SevenNet-0 (machine-learned potential) run on Ta-W-Mo compound TaW3Mo3 (Cm, #8), biaxially strained by +1% in the (001) plane finished: atomic volume = 16.5 A^3/atom
DFT (LDA) run on ordered Hg0.5Zn0.5Te (P-4m2, #115) finished: enthalpy of formation = -0.27 eV atom⁻¹
DFT (r2SCAN) run on L10 TiGa (P4/mmm), -1.2% uniaxial strain along [001] finished: atomic volume = 15.4 A^3/atom
DFT (r2SCAN) run on CrB (Cmcm), +1% uniaxial strain along [010] finished: D(E) averaged from about 0.2 eV below to about 0.2 eV above E_F = 0.609 states/eV per atom, mean Fermi velocity ⟨v_F⟩ = 3.592 10⁵ m/s, total energy per atom referenced to zero strain = 1.485 meV/atom, uniaxial tensile stress (negative in compression) = 5.491 GPa
GW (G0W0 from PBE) run on Zr2Fe2AsI (R3m, #160) finished: calculated direct band gap = 0.244 eV
GW (G0W0 from PBE) run on rock-salt GeSe (Fm-3m) (remark: doubtful: the gap is so narrow that the bands may be crossed or inverted) finished: calculated VBM–CBM gap = 0.11 eV [experimental value: GeSe (orthorhombic, Pnma): band gap = 1.16 eV]
rev-vdW-DF2 run on NbMoS2Se2 (P-6m2, #187), biaxially strained by +3% in the (0001) plane finished: a-axis lattice constant = 3.413 Å, lattice constant c = 12.32 Å, calculated density = 5.490 g/cc, avg. NN distance r_NN = 2.530 Å, minimum first-shell distance around Nb = 2.498 Å, longest Nb–X distance (X = first-shell neighbor) = 2.498 Å
DFT (r2SCAN) run on Ge2ZrHfO6 (Amm2, #38) finished: average electron effective mass = 0.56 m_e
MACE-MPA-0 (machine-learned potential) run on InGa7P5As3 (Cm, #8), +1% axial strain in the [010] direction finished: atomic volume = 22.7 A^3/atom
PET-MAD-S 1.6+D3(BJ) (machine-learned potential) run on yttrium scandium indium nitride (Y2ScInN4) (R3m, #160), biaxially strained by -1.2% in the (11-20) plane finished: total energy per atom referenced to zero strain = 4.319 meV/atom, direction-averaged in-plane stress σ_ip (positive for tension) = -4.535 GPa
DFT-PBE run on La-Ag-Cu compound LaAgCu (P-6m2, #187) finished: atomic volume = 23.2 A^3/atom
DFT-PBEsol run on Au-In compound AuIn4 (C2/m, #12) finished: a-axis lattice constant = 6.152 Å, lattice constant b = 3.552 Å, lattice constant c = 11.07 Å, calculated density = 9.152 g/cc, avg. NN distance r_NN = 2.922 Å, β angle of the conventional unit cell = 100.1 degrees
DFT-PBEsol run on ordered Zr0.5Ti0.5O2 (Pc, #7) finished: atomic volume = 10.8 A^3/atom
DFT (r2SCAN) run on lanthanum scandium gallium oxide (La2ScGaO6) (Fm-3m, #225) finished: atomic volume = 12.5 A^3/atom
rev-vdW-DF2 run on ordered Sn0.5Ge0.25Si0.25 (Pm, #6) finished: atomic volume = 28.7 A^3/atom
HSE06@PBE run on WMoS3Se (P3m1, #156), under biaxial strain of +2.4% in the (0001) plane, other dimensions fixed finished: calculated VBM–CBM gap = 1.12 eV
PET-OMat-S+D3(BJ) (machine-learned potential) run on TiSiC2 (R3m, #160), biaxially strained by +1.5% in the (0001) plane (remark: without LO-TO splitting) finished: highest phonon wavenumber at q = 0 (without LO–TO splitting) = 744 cm-1
DFT-PBE run on Ga4PAs2Sb (Amm2, #38), same cell size and shape as Al4PAs2Sb finished: calculated VBM–CBM gap = 0.00 eV
DFT-PBE run on GeSc2SeTe3 (Imm2, #44), biaxially strained by +4.5% in the (100) plane finished: a-axis lattice constant = 5.750 Å, lattice constant b = 6.153 Å, lattice constant c = 12.02 Å, calculated density = 4.876 g/cc, avg. NN distance r_NN = 2.768 Å, minimum first-shell distance around Se = 2.539 Å
DFT-PBEsol run on Ni-Cu-Al compound NiCu2Al (R-3m, #166), +0.75% axial strain in the [0001] direction finished: a-axis lattice constant = 2.603 Å, lattice constant c = 24.53 Å, calculated density = 7.366 g/cc, avg. NN distance r_NN = 2.516 Å, minimum first-shell distance around Cu = 2.495 Å, longest Cu–X distance (X = first-shell neighbor) = 2.603 Å
DFT-PBE run on high-temperature clinoenstatite (MgSiO3) (C2/c), +1% uniaxial strain along [001] finished: a-axis lattice constant = 10.23 Å, lattice constant b = 8.828 Å, lattice constant c = 5.439 Å, calculated density = 2.951 g/cc, avg. NN distance r_NN = 1.719 Å, minimum first-shell distance around Si = 1.616 Å [experimental value: unstrained MgSiO3 (phase not stated): density = 3.192 g/cm³ (298 K)]
DFT-PBEsol run on SnPbSeTe (P4/mmm), +3% uniaxial strain along [001] finished: total energy per atom referenced to zero strain = 9.702 meV/atom, uniaxial tensile stress (negative in compression) = 3.278 GPa
PET-MAD-S 1.6 (machine-learned potential) run on La-Pd-Ir-Pb compound La2Pd3IrPb4 (P4mm, #99) (remark: without LO-TO splitting) finished: highest phonon wavenumber at q = 0 (without LO–TO splitting) = 177 cm-1
AM05 run on Co-Al compound Co2Al9 (P21/c, #14), same cell size and shape as Ir2Al9 finished: D(E) averaged from about 0.4 eV below to about 0.4 eV above E_F = 0.304 states/eV per atom
PW91 run on TiBiAl2O6 (R32) finished: D(E) averaged from about 0.2 eV below to about 0.2 eV above E_F = 0.312 states/eV per atom, electron spin polarization in an energy window around E_F = 99.96 %, largest single-site spin moment (m_max) = 0.832 μ_B
DFT-PBE run on molybdenum sulfide (MoS2), two-dimensional crystal finished: electron affinity (EA) = 4.25 eV
PET-MAD-S 1.6+D3(BJ) (machine-learned potential) run on InGa2As3 (P3m1), +0.8% biaxial strain in the (10-10) plane (remark: without LO-TO splitting) finished: highest phonon wavenumber at q = 0 (without LO–TO splitting) = 253 cm-1
GFN1-xTB (tight binding) run on GeSi3 (Cm), -2% uniaxial strain along [001] finished: atomic volume = 24.0 A^3/atom
HSE06@PBE run on indium bismuth sulfide (InBiS2) (P3m1, #156) finished: calculated VBM–CBM gap = 1.60 eV
HSE06@PBE run on WSe3 (P4/mbm), +1.5% biaxial strain in the (001) plane, other dimensions held finished: calculated direct band gap = 1.285 eV
DFT-PBE run on ruthenium niobium oxide (RuNbO4) (Cmmm, #65) finished: D(E) averaged from about 0.2 eV below to about 0.2 eV above E_F = 0.570 states/eV per atom, electron spin polarization in an energy window around E_F = -44.71 %, largest single-site spin moment (m_max) = 0.802 μ_B
PBE+D3(BJ) run on demicheleite-(Br) (BiSBr) finished: m_h* (harmonic average over directions) = 0.905 m_e